Simulation summary

According to HSE06 hybrid DFT, In3AlP2N2 (Pmm2) has a calculated min. direct gap of 0.408 eV.

As measured, LaNiAl (phase not stated) has a band gap of 0 eV (a metal, no gap). According to LAK, LaNiAl (C2/m) has a calculated bandgap of 0.00 eV.